First-principles data

Si2N2O [Cmc21], (010) surface, 11.0 Å film by DFT-PBE (remark: doubtful: it includes the strain energy of another functional's geometry) => γ_surf 2.03 J/m^2
HfSiC2 [R3m], (11-20) surface, 4.9 Å film by SevenNet-l3i5 (machine-learned potential) (remark: doubtful: the cell, or its vacuum, may be too small for this result) => γ_surf 1.37 J/m^2
Mg6SiGe2 [Immm], (001) face, 6.7-Å-thick slab by DFT-PBE (remark: doubtful: it includes the strain energy of another functional's geometry) => γ_surf 0.91 J/m^2
CrWSi4 [Cmmm], (100) face, 4.4-Å-thick slab by DFT (LDA) (remark: doubtful) => γ_surf 2.35 J/m^2
rock-salt cadmium(II) selenide, (001) face, 11.5-Å-thick slab by DFT-PBEsol (remark: doubtful: it includes the strain energy of another functional's geometry) => γ_surf 0.34 J/m^2
Pt2GeSi [P21/m], (010) surface, 7.3 Å film by PET-OMAD-S (machine-learned potential) => γ_surf 1.50 J/m^2
Ta2Nb4C3 [C2/m], (110) face, 9.2-Å-thick slab by AM05 (remark: doubtful: it includes the strain energy of another functional's geometry) => γ_surf 3.56 J/m^2
molybdenum monophosphide [P-6m2], (11-20) face, 9.6-Å-thick slab by PET-MAD-S 1.6 (machine-learned potential) => γ_surf 2.53 J/m^2
Sr2RuNbO6 [I4/m], (100) surface, 5.6 Å film by DFT-PBEsol => γ_surf 1.12 J/m^2
CdAu [R-3m], (11-20) face, 6.0-Å-thick slab by DFT-PBEsol => γ_surf 0.81 J/m^2
yttrium orthotantalate [P21/c], (001) face, 7.5-Å-thick slab by DFT-PBE => γ_surf 0.93 J/m^2
ordered Sc0.5Al0.5N [P4/mmm], (110) face, 4.3-Å-thick slab by DFT-PBE => γ_surf 1.04 J/m^2
MnP-type NiSi [Pnma], (001) surface, 8.4 Å film by DFT-PBE => γ_surf 1.89 J/m^2
SnPbSe2 [R-3m], (11-20) face, 8.5-Å-thick slab by PET-OMAD-S (machine-learned potential) => γ_surf 0.31 J/m^2
NiAs-type vanadium monophosphide [P63/mmc], (10-10) face, 8.0-Å-thick slab by MACE-MPA-0 (machine-learned potential) => γ_surf 1.65 J/m^2
orthorhombic platinum monosilicide [Pnma], (010) face, 7.2-Å-thick slab by PET-OMAD-S (machine-learned potential) => γ_surf 1.70 J/m^2
FePd3 [Pmmm], (110) surface, 8.9 Å film by MEAM (force field) => γ_surf 1.65 J/m^2
orthorhombic tridymite (silicon(IV) oxide) [C2221], (110) face, 4.3-Å-thick slab by DFT-r2SCAN (remark: doubtful: it includes the strain energy of another functional's geometry) => γ_surf 0.65 J/m^2 [lab value: SiO2 (phase not stated): mean surface energy = 0.307 J/m² (silica)]
Al2O3 [R-3], (11-20) surface, 7.2 Å film by MACE-MPA-0 (machine-learned potential) => γ_surf 1.59 J/m^2 [lab value: Al2O3 (phase not stated): mean surface energy = 0.905 J/m² (polycrystal)]
hcp Mg [P63/mmc], (0001) surface, 20.6 Å film by EAM (force field) => γ_surf 0.36 J/m^2 [lab value: Mg (P63/mmc): mean surface energy = 0.79 J/m²]
delta′-NbN [P63/mmc], (10-10) surface, 5.1 Å film by DFT-r2SCAN (remark: doubtful: it includes the strain energy of another functional's geometry) => γ_surf 2.30 J/m^2
Ti2ZrC3 [P-3m1], (10-10) face, 5.5-Å-thick slab by CHGNet 0.3.0 (machine-learned potential) => γ_surf 2.83 J/m^2
TiTaC2 [R-3m], (10-10) surface, 5.4 Å film by PET-OMat-S (machine-learned potential) => γ_surf 3.50 J/m^2
Sr2HfZrO6 [I4/m], (100) surface, 11.5 Å film by DFT-PBEsol => γ_surf 1.23 J/m^2
CuAgCo [I4mm], (110) face, 5.5-Å-thick slab by DFT (LDA) => γ_surf 1.81 J/m^2
Zr2HfCN2 [I4mm], (110) face, 4.6-Å-thick slab by DFT (LDA) (remark: doubtful: it includes the strain energy of another functional's geometry) => γ_surf 2.09 J/m^2
gallium orthotantalate [I41/amd], (110) face, 6.8-Å-thick slab by DFT-PBEsol => γ_surf 0.98 J/m^2
scheelite calcium wolframate, (001) face, 5.8-Å-thick slab by PET-OMat-S (machine-learned potential) => γ_surf 0.36 J/m^2
elemental iron [Fm-3m], (111) face, 3.9-Å-thick slab by MACE-MPA-0 (machine-learned potential) => γ_surf 2.05 J/m^2 [lab value: Fe (phase not stated): mean surface energy = 1.95 J/m² (crystal-vapour)]
Ga2InP3 [Cmc21], (110) face, 7.7-Å-thick slab by DFT-r2SCAN => γ_surf 0.71 J/m^2
LaYO3 [P21/m], (010) surface, 5.6 Å film by DFT-PBEsol => γ_surf 1.27 J/m^2
tistarite (dititanium trioxide), (0001) face, 9.3-Å-thick slab by CHGNet 0.3.0 (machine-learned potential) => γ_surf 0.75 J/m^2